Crystal, Case, Method, Remark, Initial-state In 1s core-level shift (CLS) from the mean In binding energy in the defect-free film [eV], Defect-induced initial-state shift in the In 1s binding energy of the same atom [eV]
low-density non-crystalline InGaZnO4 (mass density 4.75 g/cm³), "In atom (bonded to 5 O; 2.72 Å from the defect) at interstitial H (charge +1; as a hydroxyl; nearest metals Ga at 2.4 Å, In at 2.7 Å, Zn at 2.9 Å, In at 2.9 Å and Zn at 3.2 Å)", r2SCAN, "not checked against measurements; a learned potential made the glass; without the cell's charged background, about 0.2 eV higher per unit of positive charge; with the core hole its sign may differ", 0.51, 0.50
amorphous indium-gallium oxide (1:1 In:Ga), "In atom (bonded to 5 O and 1 H; to 6 O without the defect; 2.00 Å from the defect) at interstitial H (charge -1; as H on metal; nearest metals Ga at 1.7 Å, In at 2.0 Å, Ga at 2.7 Å, In at 3.3 Å and In at 3.3 Å)", r2SCAN, "not checked against measurements; a learned potential made the glass; usually not the lowest form at this charge; without the cell's charged background, about 0.2 eV higher per unit of positive charge; with the core hole its sign may differ", -0.02, 0.01